Simulation summary

When an O atom (bonded to 1 In and 2 Ga; 2.46 Å from the defect) at interstitial H (charge -1; as H on metal; nearest metals Ga at 1.5 Å, Ga at 2.6 Å, Ga at 2.9 Å, In at 2.9 Å and In at 3.3 Å) in a-In-Ga-O (cation ratio In:Ga = 2:1) is calculated with r2SCAN (remark: such values missed their lab check; a learned potential made the glass; usually not the lowest form at this charge; includes a lasting rearrangement of the glass), the ¹⁷O QCC (C_Q) is 5.82 MHz and the EFG tensor asymmetry is 0.27.
When the reaction [C4H10O3P]H* + Hf(MeCp)2Me(OMe) → [C4H10O3P]Hf(MeCp)2(OMe)* + CH4 (Hf(MeCp)2Me(OMe) = methoxo(methyl)bis(methylcyclopentadienyl)hafnium) at a full inhibitor layer of butylphosphonic acid (bound by BuPO3H2 → PC4H10O3* + ½ H2; 5.4 per nm²), less one molecule per cell, on clean W(110) (1.48 nm² surface unit cell) is calculated with optB88-vdW//r²SCAN+rVV10 (remark: not checked against measurements; a spectator ligand has slipped on or left its metal; the reference layer relaxed to a lower form), the reaction energy from the separated reactants to the adsorbed products is 0.15 eV and the ΔE_rxn (separated reactants → separated products) is 0.08 eV.
When the etch step *Hf + *OH + HBr(g) → *Hf-Br + H2O(g) (HBr turning OH into H2O; once the site has reacted with 1 HBr) on bare monoclinic HfO2(-111) (1.31 nm² cell) is calculated with rev-vdW-DF2//r²SCAN+rVV10 (remark: not checked against measurements; other bonds change too), the ΔE_rxn (separated reactants → separated products) is -0.11 eV and the desorption energy of the volatile product is 0.61 eV.
When Gd_Si in zinc-blende GeSi (space group F-43m, cubic) (each chemical potential set to the energy per atom of the pure element) is calculated with r²SCAN with HSE06 band edges (remark: not converged with the cell's size; the guest's 4f shell is frozen; not checked against measurements), the defect formation energy at mid-gap is 1.81 eV and the most stable charge state with the Fermi level at midgap is -1 e.
When a pair of neutral Sc and Nb atoms in vacuum (most stable electronic state found, E = 0 for the dissociated atoms) is calculated with scalar-relativistic CCSD(T) (remark: not checked against measurements; less sure, as one determinant describes the pair poorly), the pair potential V(r) at r = 2 Å is -1.314 eV.
We ran r²SCAN + Boltzmann transport with a constant mean free path on LaIr₃Ge₂ (space group P6/mmm, hexagonal) (DFT-r2SCAN optimised crystal structure) (remark: not checked against measurements) and found that its transverse ordinary magnetoresistance Δρ/ρ0 (three-axis mean, B × mean free path = 100 T·nm) is 2.0 %, its transverse ordinary magnetoresistance Δρ/ρ0 (three-axis mean, B × mean free path = 1000 T·nm) is 32 %, its relative resistivity change from orbital motion in a longitudinal magnetic field, averaged over three axes at Bℓ = 100 T nm is 0.62 % and its relative resistivity change from orbital motion in a longitudinal magnetic field, averaged over three axes at Bℓ = 1000 T nm is 11 %.
We ran PBE0-D3(BJ)/SMD//B3LYP-D4 with no outer waters on the aqueous conversion of [Al(HCO3)(OH)(H2O)4]⁺ (octahedral, singlet, ligand bound by 1 O, protonated at O) to [Al(HCO3)(OH)(H2O)3]⁺ (trigonal bipyramidal, singlet, ligand bound by 1 O, protonated at O) (balanced by liquid water; ligand, in any protonation state: carbonate) (remark: not checked against measurements) and found that its ΔG° at 25 °C is 13.4 kJ mol⁻¹.
When gaseous Rh(CO)(PF3) (name: carbonyl(trifluorophosphine)rhodium) is calculated with binary-encounter-Bethe (BEB) theory on Hartree-Fock orbitals with an ωB97M-V threshold (remark: not checked against measurements; its ionization threshold is unsure; Hartree-Fock's electronic state may differ from DFT's), the electron-impact TICS at 70 eV is 12.7 Å², the electron-impact TICS at 100 eV is 13.1 Å², the electron-impact TICS at 200 eV is 11.5 Å², the electron-impact TICS at 500 eV is 7.37 Å² and the electron-impact TICS at 1000 eV is 4.63 Å².
When the aqueous equilibrium [Mg(H2O)6]²⁺ + C4H4O6²⁻ ⇌ [Mg(C4H4O6)(H2O)5] + H2O (ligand, in any protonation state: L-tartrate) is calculated with LC-ωPBE-D3(BJ)/SMD//B3LYP-D4 with no outer waters (remark: the same calculation in ωB97M-V/SMD missed its lab check; the method's mean absolute error on like measurements is 8.8 log units), the log10 K_assoc at T = 25 °C is 6.7.
We ran r²SCAN+rVV10 on one CH4 molecule in a-SiCN:H (39 at.% H, Si₃₆N₂₂C₂₈H₅₄) (transition-state geometry, bottleneck of one simulation cell, centered 1.97 Å from the nearest atom of the unperturbed host, shortest guest–host contact 1.70 Å (H···H)) (remark: the glass is a bond-switching model) and found that its rigid-host harmonic frequency ω of guest mode 7 (in descending order of frequency) is 1350 cm⁻¹, its rigid-host harmonic frequency ω of guest mode 8 (in descending order of frequency) is 1340 cm⁻¹, its rigid-host harmonic frequency ω of guest mode 9 (in descending order of frequency) is 1300 cm⁻¹, its rigid-host harmonic frequency ω of guest mode 10 (in descending order of frequency) is 540 cm⁻¹, its rigid-host harmonic frequency ω of guest mode 11 (in descending order of frequency) is 370 cm⁻¹ and its rigid-host harmonic frequency ω of guest mode 12 (in descending order of frequency) is 340 cm⁻¹.
We ran ωB97X-D3(BJ) on gaseous NiPr⁺ (doublet, rearranged, cation of: isopropylnitrene) and found that its zero-point energy is 2.582 eV.
We ran RPBE on Ta (space group Im-3m) (in uniaxial strain normal to (110), lateral lattice held) and found that its true tensile stress at 1.2% strain is 3.20 GPa, its true tensile stress at 3% strain is 7.70 GPa and its true tensile stress at 6% strain is 13.9 GPa.
We ran B2GP-PLYP-D3(BJ)//ωB97X-D3(BJ) on the gas-phase dissociative electron attachment e⁻ + Si(NEt2) → Si⁻ + NEt2 (remark: not checked against measurements) and found that its thermochemical onset at 0 K is 2.64 eV.
When a surface O atom (bonded to Si, and to Si of the adsorbate; accepting an H bond from O; 0.2 Å below the adsorbate-free surface's top heavy atom) beside the adsorbed product of the step O-H* + SiMe3(NMe2) → O-SiMe3* + HNMe2 on α-quartz SiO2(10-10) with 7.6 vicinal silanols per nm² (coverage 0.76 per nm²) is calculated with r²SCAN ΔSCF on r²SCAN+rVV10 geometries (remark: its lab check passed, but had no case like this; the product may have lower forms), the binding energy Eb of the oxygen 1s level with respect to the vacuum level of the surface without adsorbates (calibrated to one measured line) is 537.79 eV, the XPS chemical shift of O 1s from the substrate component is -0.33 eV, the O 1s XPS shift due to initial-state effects, measured from the substrate's own peak is -0.13 eV and the final-state (screening) contribution to the O 1s binding energy shift from the substrate line is -0.20 eV.
When the dissociative attachment process e + RuHCl₃ → H⁻ + RuCl₃ in the gas phase is calculated with B2GP-PLYP-D3(BJ)//ωB97X-D3(BJ) (remark: not checked against measurements; a ground state's spin is unsure), the thermochemical onset at 0 K is 1.91 eV.
We ran HSE06 on interstitial O near the interface of amorphous HfO2 on amorphous InGaZnO4 (0.5 Å into the amorphous HfO2 from interface 1, bonded to 1 O + 1 Zn at charge +2, bonded to 1 Hf + 1 In + 1 Zn at charge -2) (remark: one site in one model; includes a wider rearrangement of the stack; the defect moves or rebonds away from this site; not converged with the cell's size; its depth differs with its charge; this method missed its lab check) and found that its effective correlation energy U_eff at charge state -1 is -1.38 eV.